Calculated properties

crystal & space group & method & result \\
\hline
La$_{5}$Ga & C2/m & r2SCAN & nearest-neighbour bond length d(La–Ga) 3.20 Å; La–La nearest-neighbor distance 3.55 Å \\
Cr4GeAsN2 & P-6m2 & r2SCAN & stiffness matrix element C$_{11}$ 276 GPa; stiffness matrix element C$_{12}$ 104 GPa; stiffness matrix element C$_{13}$ 95.7 GPa; stiffness matrix element C$_{33}$ 277 GPa; stiffness matrix element C$_{44}$ 96.2 GPa \\
HfTiAg$_{2}$ & P4mm & r2SCAN & average Bader volume of Hf 19.0 Å³; average Bader volume of Ti 13.3 Å³; average Bader volume of Ag 20.2 Å³ \\
Ag$_{5}$Br$_{4}$F$_{2}$ & C2/m & r²SCAN+rVV10 & Ag 4d orbital occupancy per atom 9.8; normalized first moment of the occupied Ag 4d projected density of states about E$_{F}$ -2.77 eV; Br 4p orbital occupancy per atom 5.4; normalized first moment of the occupied Br 4p projected density of states about E$_{F}$ -2.62 eV; F 2p orbital occupancy per atom 5.7; normalized first moment of the occupied F 2p projected density of states about E$_{F}$ -4.15 eV \\
ZrNb3Ga2C2 & P3m1 & r2SCAN & average imaginary part of the interband relative permittivity (800–2500 nm) 29 \\
La$_{3}$In$_{5}$O$_{12}$ & Ia$\bar{3}$d & r2SCAN & absolute value of the nuclear quadrupole coupling constant of oxygen 3.54 MHz; highest-frequency O NQR line 0.983 MHz \\
KInSe$_{2}$ & C2/c & r²SCAN+rVV10 & conduction-band effective mass 0.25 m0 \\
ScNb2Ge2 & P4/mbm & r2SCAN & ε′(633 nm) 6.5; ε$_{2}$ at 633 nm 23 \\
Ni$_{3}$V$_{2}$S$_{8}$ & Pbam & r2SCAN & K/G 1.28; v$_{l}$ 4.60 km/s; S-wave velocity V$_{S}$ 2.85 km/s; average sound speed v$_{avg}$ 3.14 km/s; Debye temp. 361 K; minimum lattice contribution to the thermal conductivity 0.85 W m⁻¹ K⁻¹ \\
BaIr2Sn4 & Pnma & r2SCAN & bare plasma frequency ω$_{pl}$ 3.28 eV; Fermi velocity v$_{F}$ (rms) 5.46 ×10⁵ m/s; interconnect figure of merit ρλ 25.9 ×10⁻¹⁶ Ω m²; minimum plasma energy ħω_p 1.82 eV; Drude plasma energy (maximum over directions) 5.01 eV; ρλ product along the best axis 11.4 ×10⁻¹⁶ Ω m² \\
Sc$_{5}$Si$_{2}$Sb & I4/mcm & r2SCAN & average Bader volume of Sc 13.9 Å³; average Bader volume of Si 28.4 Å³; average Bader volume of Sb 39.8 Å³ \\
KTbCu2F8 & I422 & r2SCAN & net magnetisation without the 4f contribution 0.00 μB per formula unit \\